DFT results

According to r²SCAN on r²SCAN+rVV10 geometries, an O atom (bonded to C and Si, and to Ga of the surface; one of 2 alike) of intact adsorbed Si(OEt)4 on pristine GaAs (110) facet (coverage 0.74 per nm²) has a ground-state Bader charge of O of -1.38 e, a Q$_{Bader}$ of O (final state, incl. core-hole charge) of -0.82 e, a gain in QTAIM electron population of the adsorbate due to the core hole (exaggerates the charge transfer) of 0.18 and a range of initial-state O 1s core-level shifts among like atoms (max − min) of 0.06 eV.
According to r²SCAN, H_O in a-InTaO (In:Ta = 5:1) (charge +1, with H bonded to In at 1.75 Å, In at 2.44 Å, and 2.75 Å from the nearest O) (remark: a learned potential made the glass; this method's wavenumbers just missed their lab check) has a largest harmonic wavenumber of the hydrogen vibrations of 1639 cm-1 and a Bader charge of the hydrogen atom of -0.39 e.